Computed values

Task: estimate the SG4 result for the (11-20) surface of Y2SSeH2 (P-3m1) (9.4 Å film).
Answer: IP 4.71 eV

Task: estimate the MS1 result for a (001)-oriented surface of Cr-Pd compound CrPd4 (I4/m) (film 7.7 angstroms in thickness) (remark: not the ground state).
Answer: vacuum work function 4.71 eV

Q: What does r²SCAN+D3(BJ) give for Si on the N site (site 3 of 7) in scandium indium gallium nitride Sc3In2Ga2N7 (R3m) (doped with 4.76% silicon)?
A: The M_tot per cell is 0.920 μ_B and the maximum local spin moment is 0.203 μ_B.

Task: estimate the PET-MAD-S 1.6 (machine-learned potential) result for a (110)-oriented surface of Y-Cu-Ga compound Y5CuGa4 (P4/mmm) (film 7.4 angstroms in thickness).
Answer: E_surf 1.06 J/m²

Q: What does PET-OMat-S (machine-learned potential) give for GeMoSi (P4/mmm)?
A: The elastic stiffness c44 is 146.3 GPa, the isotropic Poisson ratio (VRH) is 0.184, the polycrystalline P-wave velocity is 6.963 km/s, the transverse wave speed c_T in a polycrystalline solid is 4.335 km/s and the Debye temperature from elastic constants is 584.1 K.

Task: estimate the r²SCAN+SOC result for the (010) surface of Sc3MoN4 (P2/c) (12.4 Å film).
Answer: electron affinity χ 2.00 eV

Q: What does r²SCAN+SOC give for a neutral Al-on-P antisite (next to 2 Al and 2 B) in GaAl3B2P6 (C2) (36-atom cell, from the pure elements) (remark: doubtful: it includes the strain energy of another functional's geometry)?
A: The formation enthalpy is 2.53 eV.

When undoped BaO (Fm-3m) is measured, the band gap is 3.8 eV.
Task: estimate the DD-r²SCANH result for Si on the O site in rock-salt BaO (doped with 6.25% silicon).
Answer: calculated largest energy gap near the Fermi level 1.538 eV, calculated gap between the highest occupied and lowest unoccupied levels 0.000 eV, M_tot per cell 2 μ_B and maximum local spin moment 0.500 μ_B

Task: estimate the HSE06 result for a (100)-oriented surface of Zr-Pd-Zn compound Zr2PdZn2 (P4/mbm) (film 10.0 angstroms in thickness).
Answer: electronic DOS in a window of about ±0.2 eV centered on the Fermi energy 0.588 states/eV per atom

Q: What does PBEsol give for the Cr-Ru compound Cr8Ru (I4/mmm)?
A: The electronic DOS in a window of about ±0.2 eV centered on the Fermi energy is 0.972 states/eV per atom, the Hill-averaged shear modulus G_H is 124.2 GPa, the Hill-averaged Young's modulus is 325.7 GPa, the elastic stiffness c11 is 490.9 GPa, the elastic stiffness c12 is 193.2 GPa and the elastic stiffness c13 is 176.2 GPa.

Q: What does B1WC give for Cl2HfSTe (Cm)?
A: The strong-absorption onset (α = 10 μm⁻¹) is 2.477 eV, the reflectance (589 nm) is 24.01 %, the real part of the complex refractive index at 589 nm is 2.912, the extinction coefficient at 589 nm is 0.156, the real part of the complex refractive index at 193 nm is 1.896 and the extinction coefficient at 193 nm is 1.199.

Q: What does LDA give for the neutral Pb vacancy (site 2 of 2) in magnesium lead sulfide MgPb4S5 (Immm) (supercell size: 30 atoms, reference: pure elements) (remark: doubtful: it includes the strain energy of another functional's geometry)?
A: The formation enthalpy is 2.50 eV.